First-principles data

r2SCAN, against HSE06's band edges predicts that an interstitial Mg atom (Mgᵢ) in δ′-SrSiO₃ in P2₁/c has a donor level below the CBM of 1.94 eV and a depth of the defect's deepest level from the nearer band edge of 1.94 eV.